monoclinic ordered In₀.₅Al₀.₅P₀.₈₇₅As₀.₁₂₅ (P2), S-on-P substitution (site 3 of 5), 1 in 14 by AM05 -> calculated widest gap near the Fermi level 1.355 eV, calculated gap between filled and empty levels 0.000 eV
orthorhombic Ga₂InP₂Sb (Imm2) by SevenNet-0 (machine-learned potential) (remark: without LO-TO splitting) -> highest zone-center phonon frequency 308 cm-1
tetragonal PdTa₅ (P4/mmm), (110) face, 9.3 Å film by r2SCAN -> mean distance to the nearest neighbour 2.728 Å, distance between the film's outermost nuclei 6.899 Å, shortest distance between two atoms 2.686 Å
W2P3 (C2/m) by vdW-DF -> density of states within about 0.2 eV of the Fermi level 0.329 states/eV per atom
rhombohedral Mo₃Si₂V₃ (R32), (10-10) face, 5.8 Å film by r²SCAN+D3(BJ) -> surface energy 3.46 J/m2
tetragonal CdPb₄S₅ (I4/m), (001) face, 11.7 Å film by HSE06 -> calculated band gap 2.16 eV
Mg3HfZr12 (P4/mmm), neutral Mg-on-Zr antisite (site 5 of 5), 32-atom cell by r2SCAN -> density of states within about 0.4 eV of the Fermi level 1.078 states/eV per atom
trigonal PtSeTe (P3m1), neutral Te-site vacancy (site 4 of 4), 36-atom cell by r²SCAN+SOC -> density of states within about 0.4 eV of the Fermi level 0.346 states/eV per atom